{"formula": "monoclinic YSc2Hf3N6 (010) surface", "sg": "No. 12", "case": "9.6 Å slab", "xc": "HSE", "remark": "doubtful: it includes the strain energy of another functional's geometry", "surface energy per unit area [J m-2]": 3.22}
{"formula": "rhombohedral TaS2H", "sg": "No. 160", "case": "freestanding sheet, 1 monolayer", "xc": "HSE06+BSE", "E_b^exc of the direct-exciton ground state [eV]": 0.720, "optical gap (lowest bright exciton) [eV]": 3.083}
{"formula": "rock-salt TiC", "sg": "Fm-3m", "case": "Gd substituting for Ti, 1 in 16", "xc": "GGA-PBEsol", "substitution energy [eV]": 3.67}
{"formula": "monoclinic Mg2BeHg9S6Te6", "sg": "No. 8", "xc": "DFT-LDA", "remark": "doubtful: it includes the strain energy of another functional's geometry", "energy of mixing ΔE_mix (reference states: BeHg3S2Te2 and MgHg3S2Te2, both in space group R3m) [meV/atom]": -6.305}
{"formula": "orthorhombic V3Cu (010) surface", "sg": "No. 65", "case": "9.7 Å slab", "xc": "rMS-RPBEl", "DOS within ~0.2 eV of E_F [states/eV per atom]": 1.042}
{"formula": "tetragonal Ba2Mg4Sn3Sb", "sg": "No. 115", "xc": "BEEF-vdW", "DOS within ~0.4 eV of E_F [states/eV per atom]": 0.238}
{"formula": "defect chalcopyrite zinc gallium selenide", "case": "Zn-site Bi, 1 in every 5 substituted", "xc": "HSE", "unit-cell edge length a [Å]": 5.774, "unit cell dimension c [Å]": 10.76, "mean dopant–neighbour distance over the 4 closest atoms [Å]": 2.856, "per-atom volume change ΔV/V_0 [%]": 4.567}
{"formula": "Ba2MnSi3", "sg": "Fmmm", "xc": "DFT-LDA", "DOS within ~0.4 eV of E_F [states/eV per atom]": 0.663, "spin polarization ratio near the Fermi energy [%]": -33.29, "largest atomic spin magnetic moment [μB]": 3.357}